Computed values

* ScSe in P-6m2, hexagonal: DFT-r2SCAN wavelength (dip in reflectance) 440 nm, reflectance (dip in reflectance) 27 %
* Li3Ba2HgSb4 in P-4m2, tetragonal: r2SCAN+rVV10 electrons per atom (filled shells, Ba 5p) 6.0, band centre from the Fermi level (filled shells, Ba 5p) -13.90 eV, electrons per atom (filled shells, Hg 5d) 9.9, band centre from the Fermi level (filled shells, Hg 5d) -7.63 eV, electrons per atom (filled shells, Sb 5s) 1.8, band centre from the Fermi level (filled shells, Sb 5s) -9.16 eV
* SrAu2ZnSi in I-4m2, tetragonal: DFT-r2SCAN calculated band gap with spin-orbit coupling 0.00 eV
* F in Cmce, orthorhombic: r2SCAN+rVV10 mean Bader basin volume (F) 13.0 Å³
* rhombohedral perovskite BiAlO3: r2SCAN + spin-orbit coupling valence spin splitting 26 meV, conduction spin splitting 37 meV, conduction spin splitting coefficient α 0.51 eV Å
* KPbSb in P63mc, hexagonal: r2SCAN+rVV10 electrons per atom (filled shells, Sb 5s) 1.7, band centre from the valence band top (filled shells, Sb 5s) -8.90 eV, electrons per atom (filled shells, Sb 5p) 3.7, band centre from the valence band top (filled shells, Sb 5p) -2.08 eV
* La3RhAu2 in C2/m, monoclinic: DFT-r2SCAN interband ε2 (3 eV) 12, interband ε2 (5 eV) 7.1
* Y2ScInC in P4/mmm, tetragonal: DFT-r2SCAN wavelength (dip in reflectance) 500 nm, reflectance (dip in reflectance) 46 %
* LaAu4Sn12 in Im-3, cubic: DFT-r2SCAN mean Bader charge (La) 1.53 e, mean Bader charge (Au) -1.06 e, mean Bader charge (Sn) 0.22 e
* CsK4Pd3F12 in Im-3: DFT-r2SCAN field gradient's asymmetry (F) 0.05
* Y5Rh4Ge10 in P4/mbm: DFT-r2SCAN volume 19.1 Å³ per atom
* NaNpO2(OH)2 in P212121, orthorhombic: r2SCAN+U field gradient Vzz (Na) 1.56 ×10²¹ V/m², field gradient's asymmetry (Na) 0.50, quadrupole coupling size (Na) 3.92 MHz, highest NQR line (Na) 2.04 MHz